First-principles data

## α-cristobalite SiO2(101) with 4.9 single silanols per nm², band of the bend of OH bonded to Si (mixed with the motion of the slab's own bonds; Si-O stretch of OH bonded to Si; 2 modes per cell) at the reacting site before the step O-HfCl3* + H2O2 → O-HfCl2(OOH)* + HCl (earlier: HfCl4 binds at O-H and loses Cl as HCl), 1.6 nm² cell
HSE06-D3(BJ) results
remark: such values missed their lab check in r2SCAN+rVV10; less sure, as it couples to atoms that were held
intensity-weighted ⟨ν̃_harm⟩: 866 cm-1